First-principles data

* α-cristobalite SiO2(101) with 4.9 single silanols per nm², band of the O-H stretch of hydrogen-bonded OH bonded to Si (the higher in wavenumber of 2 such; one mode per cell) at the reacting site after the step O-Hf(C5H5)(NMe2)2* → O-HfH(C5H5)(NMe2)* + MeN=CH2 (earlier: HfCp(NMe2)3 binds at O-H and loses NMe2 as HNMe2), 1.6 nm² cell: rev-vdW-DF2 (remark: the product may have lower forms) avg. bond length (stretching bonds) 0.985 Å